Task: estimate the PBEsol result for V₇Rh (I4/mmm, no. 139).
Answer: elastic tensor component C33 357.6 GPa, elastic tensor component C44 62.40 GPa, Hill-averaged Poisson ratio 0.341, polycrystalline P-wave velocity 6.587 km s⁻¹, speed of sound (shear waves, polycrystal) 3.236 km s⁻¹ and θ_D from the mean sound velocity 461.4 K

Q: What does PBEsol give for AgAl6 (R-3m)?
A: The elastic tensor component C33 is 134.0 GPa, the elastic tensor component C44 is 38.96 GPa, the Hill-averaged Poisson ratio is 0.344, the polycrystalline P-wave velocity is 5.757 km s⁻¹, the speed of sound (shear waves, polycrystal) is 2.806 km s⁻¹ and the θ_D from the mean sound velocity is 370.9 K.

Task: estimate the rev-vdW-DF2 result for InSiS₃ (P-31m, no. 162).
Answer: elastic tensor component C33 34.20 GPa, elastic tensor component C44 7.42 GPa and Hill-averaged Poisson ratio 0.264

Q: What does PBEsol give for Sc6MoAs2 (P-62m)?
A: The elastic tensor component C33 is 115.6 GPa, the elastic tensor component C44 is 64.05 GPa, the Hill-averaged Poisson ratio is 0.268, the polycrystalline P-wave velocity is 5.564 km s⁻¹, the speed of sound (shear waves, polycrystal) is 3.133 km s⁻¹ and the θ_D from the mean sound velocity is 382.6 K.

Q: What does PBEsol give for CoAu₂CuSn₄ (P3m1, no. 156)?
A: The elastic tensor component C33 is 162.3 GPa, the elastic tensor component C44 is 54.75 GPa, the Hill-averaged Poisson ratio is 0.344, the polycrystalline P-wave velocity is 3.817 km s⁻¹, the speed of sound (shear waves, polycrystal) is 1.859 km s⁻¹ and the θ_D from the mean sound velocity is 230.3 K.

Task: estimate the PBEsol result for WIr2Al (P4/mmm).
Answer: elastic tensor component C33 440.5 GPa, elastic tensor component C44 204.5 GPa, Hill-averaged Poisson ratio 0.249, polycrystalline P-wave velocity 5.534 km s⁻¹, speed of sound (shear waves, polycrystal) 3.198 km s⁻¹ and θ_D from the mean sound velocity 438.1 K

Task: estimate the PBEsol result for Nb₃Ge₂ (P4/mbm, no. 127).
Answer: elastic tensor component C33 277.3 GPa, elastic tensor component C44 125.0 GPa, Hill-averaged Poisson ratio 0.284, polycrystalline P-wave velocity 6.109 km s⁻¹, speed of sound (shear waves, polycrystal) 3.353 km s⁻¹ and θ_D from the mean sound velocity 438.0 K

Q: What does PBEsol give for Ta₃Nb₄N₇ (P3m1, no. 156)?
A: The elastic tensor component C33 is 824.6 GPa, the elastic tensor component C44 is 242.2 GPa and the Hill-averaged Poisson ratio is 0.219.

Q: What does HSE06 give for LaYMg₆ (P4/mmm, no. 123)?
A: The elastic tensor component C33 is 57.29 GPa, the elastic tensor component C44 is 40.39 GPa, the ω_max(Γ) of the simulation cell is 237.7 cm-1, the Hill-averaged Poisson ratio is 0.222, the polycrystalline P-wave velocity is 4.985 km s⁻¹ and the speed of sound (shear waves, polycrystal) is 2.979 km s⁻¹.

Q: What does HSE06 give for RhPt₃Zn₄ (P4/mmm, no. 123)?
A: The elastic tensor component C33 is 244.6 GPa, the elastic tensor component C44 is 98.89 GPa and the Hill-averaged Poisson ratio is 0.337.

Task: estimate the vdW-DF2 result for YSc₂InC (P4/mmm, no. 123).
Answer: elastic tensor component C33 179.0 GPa, elastic tensor component C44 58.20 GPa, Hill-averaged Poisson ratio 0.191, polycrystalline P-wave velocity 5.981 km s⁻¹, speed of sound (shear waves, polycrystal) 3.697 km s⁻¹ and θ_D from the mean sound velocity 437.0 K

Q: What does BEEF-vdW give for Pt5Cu3 (R-3m)?
A: The elastic tensor component C33 is 296.4 GPa, the elastic tensor component C44 is 54.47 GPa and the Hill-averaged Poisson ratio is 0.331.

Q: What does PBEsol give for Rb₃K₂AgSb₂ (R-3m, no. 166)?
A: The elastic tensor component C33 is 40.30 GPa, the elastic tensor component C44 is 3.68 GPa, the Hill-averaged Poisson ratio is 0.301, the polycrystalline P-wave velocity is 2.624 km s⁻¹, the speed of sound (shear waves, polycrystal) is 1.400 km s⁻¹ and the θ_D from the mean sound velocity is 138.3 K.

Task: estimate the PBEsol result for Pd2NiGe4 (R-3m).
Answer: elastic tensor component C33 233.9 GPa, elastic tensor component C44 46.60 GPa, Hill-averaged Poisson ratio 0.370, polycrystalline P-wave velocity 4.657 km s⁻¹, speed of sound (shear waves, polycrystal) 2.116 km s⁻¹ and θ_D from the mean sound velocity 280.7 K

Q: What does PBEsol give for ScAuGa (P6₃/mmc, no. 194)?
A: The elastic tensor component C33 is 111.9 GPa, the elastic tensor component C44 is 48.49 GPa, the Hill-averaged Poisson ratio is 0.296, the polycrystalline P-wave velocity is 4.298 km s⁻¹, the speed of sound (shear waves, polycrystal) is 2.313 km s⁻¹ and the θ_D from the mean sound velocity is 294.9 K.

Q: What does PBEsol give for Sr₂Ag₃GaAl₄ (P-4m2, no. 115)?
A: The elastic tensor component C33 is 92.17 GPa, the elastic tensor component C44 is 29.84 GPa and the Hill-averaged Poisson ratio is 0.325.